Computed values

PBEsol run on diamond (C), point defect La_C, q = +1 (remark: from a small supercell, whose images affect the defect strongly) finished: d(La–C) to the closest C atom = 1.90 angstrom, spring constant for stretching between lanthanum and the closest carbon atom = 23.9 eV/Å², lanthanum–carbon separation for the 2nd through 4th closest neighboring carbon atoms = 2.04 angstrom, k_stretch(La–C) for the 2nd–4th closest C atoms to La = 21.8 eV/Å²